According to mTASK, V2Se3 (R-3c) (remark: not the ground state; doubtful) has a density of states within about 0.2 eV of the Fermi level of 0.802 states/eV per atom.
At the r2SCAN level, SrBiPO6 (P312) shows a shear modulus (Hill average) of 50.28 GPa, a Young's modulus (Hill average) of 130.8 GPa, an elastic constant C11 of 245.3 GPa, an elastic constant C12 of 126.2 GPa and an elastic constant C13 of 53.26 GPa.